Computed values

ZrSi2 (Cmcm), freestanding 3.96-nm-thick (010)-oriented thin film, slab of 26 atomic planes cleaved to leave Si 2.14 Å above the underlying Zr plane on each face, conduction along [001] at 300 K
functional: r2SCAN
remark: not checked against measurements
conductance per unit width in the ballistic limit: 19.6 G₀/nm
Sharvin conductance per unit cross section GSh/A: 0.383 ×10¹⁵ S/m²
per-area ballistic conductance ratio (G/A)/(G/A)_bulk: 1.02
relative conductivity σ/σ_bulk (constant-τ approximation, same τ for both): 0.911

interstitial B in amorphous Ru70Ta30, geometry-optimized from the largest cavities, site average
functional: r2SCAN
remark: a learned potential made the glass
q_Bader(B) at the energy minimum: -0.43 e
volume enclosed by the zero-flux surfaces around B at its equilibrium site: 8.0 Å^3
magnetic moment of B at rest (not at a saddle point): 0 Bohr magnetons
nearest-neighbor distance of B in the relaxed structure: 2.08 angstrom